Computed values

## orthorhombic InZnF3 in Cmcm, (021) surface plane, F termination above InF and, on the other side, F termination above Zn
r2SCAN+rVV10 results
mean surface excess energy per unit area: 0.38 J m⁻²
average isotropic surface stress (positive = tensile): -0.1 N/m

## tetragonal In8IrSr2 in P4/mmm, (001) surface plane, SrIn termination above 2 In and, on the other side, 2 In termination above SrIn
r²SCAN results
mean surface excess energy per unit area: 0.57 J m⁻²
average isotropic surface stress (positive = tensile): 1.0 N/m

## V6Si5 in Ibam, (010) surface, ending in Si over VSi and, on the other side, ending in VSi over V
r²SCAN results
mean surface excess energy per unit area: 2.14 J m⁻²
average isotropic surface stress (positive = tensile): 3.0 N/m

## tetragonal PdIr3Ba2Sb4 in P-4m2, (100) surface plane, BaIr2Sb2 termination above BaIrPdSb2 and, on the other side, BaIrPdSb2 termination above BaIr2Sb2
r²SCAN results
mean surface excess energy per unit area: 0.75 J m⁻²
average isotropic surface stress (positive = tensile): 1.6 N/m

## hexagonal SrAs in P-62m, (11-20) surface plane, Sr termination above 2 Sr and 6 As and, on the other side, 2 Sr termination above Sr and 6 As
r2SCAN+rVV10 results
mean surface excess energy per unit area: 0.80 J m⁻²
energy of occupied surface states above the valence band maximum: 0.11 eV
average isotropic surface stress (positive = tensile): 0.3 N/m

## defect chalcopyrite Ga2ZnSe4, (110) surface plane, half a plane of GaSe2 termination above Se
r²SCAN results
mean surface excess energy per unit area: 0.56 J m⁻²
energy of occupied surface states above the valence band maximum: 0.70 eV
average isotropic surface stress (positive = tensile): 0.1 N/m

## trigonal V5Ba5O14 in P-3m1, (10-10) surface plane, Ba2VO2 termination above O
r²SCAN results
mean surface excess energy per unit area: 0.92 J m⁻²
average isotropic surface stress (positive = tensile): 0.8 N/m

## tetragonal SnBe2SiAs4 in I-4, (001) surface plane, half a plane of BeSn termination above 2 As
r²SCAN results
mean surface excess energy per unit area: 1.04 J m⁻²
onset of empty surface states below the bulk CB edge: 0.50 eV
average isotropic surface stress (positive = tensile): 1.6 N/m

## cubic Au2MgY in Fm-3m, (111) surface plane, Mg termination above Au and, on the other side, Au termination above Y
r²SCAN results
mean surface excess energy per unit area: 1.10 J m⁻²
average isotropic surface stress (positive = tensile): 0.4 N/m

## tetragonal Ga4PdIr3Ca2 in P-4m2, (101) surface plane, half a plane of Ca termination above PdGa and, on the other side, half a plane of Ca termination above IrGa
r²SCAN results
mean surface excess energy per unit area: 1.33 J m⁻²
average isotropic surface stress (positive = tensile): 1.0 N/m

## monoclinic BiTe2 in C2/m, (001) surface plane, Te termination above Bi
r2SCAN+rVV10 results
mean surface excess energy per unit area: 0.22 J m⁻²
cleavage energy per unit area: 27.8 meV Å⁻²
average isotropic surface stress (positive = tensile): 0.2 N/m

## PrNi2Ge2 in I4/mmm, (101) surface, ending in Pr over Ni and, on the other side, ending in Ni over Ge
r²SCAN results
mean surface excess energy per unit area: 1.54 J m⁻²
average isotropic surface stress (positive = tensile): 0.8 N/m

## rhombohedral Y8P3Te4S in R-3m, (01-12) surface plane, 2 Y termination above PTe2S and, on the other side, 2 Y termination above P2Te2
r2SCAN+rVV10 results
mean surface excess energy per unit area: 0.80 J m⁻²
average isotropic surface stress (positive = tensile): 1.4 N/m

## orthorhombic Mg2Y4C in Cmmm, (001) surface plane, YMg2 termination above Y3C and, on the other side, Y3C termination above YMg2
r²SCAN results
mean surface excess energy per unit area: 1.01 J m⁻²
average isotropic surface stress (positive = tensile): 0.2 N/m

## triclinic PtSi3P2 in P1, (20-3) surface plane, SiP termination above PtSi2P and, on the other side, PtSi2P termination above SiP
r²SCAN results
mean surface excess energy per unit area: 1.57 J m⁻²
average isotropic surface stress (positive = tensile): 0.2 N/m

## tetragonal Cd2GeSiP4 in I-4, (001) surface plane, half a plane of P termination above CdSi and, on the other side, half a plane of P termination above CdGe
r²SCAN results
mean surface excess energy per unit area: 0.96 J m⁻²
energy of occupied surface states above the valence band maximum: 0.28 eV
onset of empty surface states below the bulk CB edge: 0.56 eV
average isotropic surface stress (positive = tensile): 1.4 N/m

## rhombohedral Nb4Ag2O11 in R-3c, (10-14) surface plane, 2 O termination above Nb2O and, on the other side, O termination above Ag
r²SCAN results
mean surface excess energy per unit area: 0.85 J m⁻²
average isotropic surface stress (positive = tensile): 1.5 N/m

## tetragonal Co4Fe3Si in I4/mmm, (101) surface plane, Co termination above Si and, on the other side, Fe termination above Co, Fe, Co and Fe
r²SCAN results
mean surface excess energy per unit area: 2.75 J m⁻²
average isotropic surface stress (positive = tensile): 2.4 N/m

## LaZn2InAl in I-4m2, (001) surface, ending in La over Zn and, on the other side, ending in Zn over InAl
r²SCAN results
mean surface excess energy per unit area: 1.40 J m⁻²
average isotropic surface stress (positive = tensile): 0.0 N/m

## hexagonal AlCuCe in P-62m, (0001) surface plane, Cu2Al3 termination above Ce3Cu and, on the other side, Ce3Cu termination above Cu2Al3
r²SCAN results
mean surface excess energy per unit area: 1.37 J m⁻²
average isotropic surface stress (positive = tensile): 1.6 N/m

## hexagonal Ga2FeHf6 in P-62m, (11-20) surface plane, 2 Hf termination above FeGa2 and, on the other side, Hf termination above 2 Hf
r²SCAN results
mean surface excess energy per unit area: 1.85 J m⁻²
average isotropic surface stress (positive = tensile): 1.3 N/m

## tetragonal Al8CoSc2 in P4/mmm, (001) surface plane, 2 Al termination above Co and, on the other side, ScAl termination above 2 Al and ScAl
r²SCAN results
mean surface excess energy per unit area: 1.53 J m⁻²
average isotropic surface stress (positive = tensile): 2.0 N/m

## orthorhombic AlLuO3 in Imma, (130) surface plane, half a plane of LuO termination above O
r²SCAN results
mean surface excess energy per unit area: 1.62 J m⁻²
onset of empty surface states below the bulk CB edge: 0.59 eV
average isotropic surface stress (positive = tensile): 1.1 N/m

## CaCu5-type Fe5Y, (10-10) surface plane, Fe termination above 2 Fe and, on the other side, YFe termination above Fe
r²SCAN results
mean surface excess energy per unit area: 1.89 J m⁻²
average isotropic surface stress (positive = tensile): 1.1 N/m

## tetragonal AlMnCu2Se4 in I-4, (110) surface plane, CuMnSe2 termination above CuAlSe2 and, on the other side, CuAlSe2 termination above CuMnSe2
r²SCAN results
mean surface excess energy per unit area: 0.49 J m⁻²
average isotropic surface stress (positive = tensile): 0.2 N/m

## cubic Al16Ru7Zr6 in Fm-3m, (111) surface plane, 3 Zr termination above 3 Al and, on the other side, 3 Al termination above Ru4Al2
r²SCAN results
mean surface excess energy per unit area: 1.95 J m⁻²
average isotropic surface stress (positive = tensile): 1.7 N/m

## cubic AgPd4Ca in F-43m, (110) surface plane, 2 Pd termination above CaPd2Ag and, on the other side, CaPd2Ag termination above 2 Pd
r²SCAN results
mean surface excess energy per unit area: 1.35 J m⁻²
average isotropic surface stress (positive = tensile): 1.2 N/m

## cubic SrRuO3 in Pm-3m, (210) surface, ending in O (out of RuO2) over SrO and, on the other side, ending in RuO (out of RuO2) over SrO
r²SCAN results
mean surface excess energy per unit area: 1.26 J m⁻²
average isotropic surface stress (positive = tensile): 0.3 N/m

## monoclinic SnVNi2 in C2/m, (100) surface plane, Ni termination above Sn and Ni and, on the other side, V termination above Ni
r²SCAN results
mean surface excess energy per unit area: 1.71 J m⁻²
average isotropic surface stress (positive = tensile): 0.6 N/m

## triclinic AlInCu2SeS3 in P1, (010) surface plane, Se termination above In and, on the other side, Cu termination above S
r²SCAN results
mean surface excess energy per unit area: 0.48 J m⁻²
average isotropic surface stress (positive = tensile): 0.1 N/m

## La4RuAu3 in Pm, (001) surface, ending in La over Au
r²SCAN results
mean surface excess energy per unit area: 0.97 J m⁻²
average isotropic surface stress (positive = tensile): 1.1 N/m

## Mg(NO3)3 in Cc, (001) surface, ending in O over O and O and, on the other side, ending in Mg over 3 O
r²SCAN results
mean surface excess energy per unit area: 0.040 J m⁻²
average isotropic surface stress (positive = tensile): 0.1 N/m